Simulation summary

| Compound | System | Functional | Remark | E$_{bind}$ vs. free atom (> 0 if bound) [eV] |
|---|---|---|---|---|
| single Sb adatom on Si(111), with one CH3 on each top Si atom | non-reacted adsorption configuration | HSE06+D3(BJ)//r²SCAN+rVV10 | the same calculation in r2SCAN+rVV10 missed its lab check | 0.21 |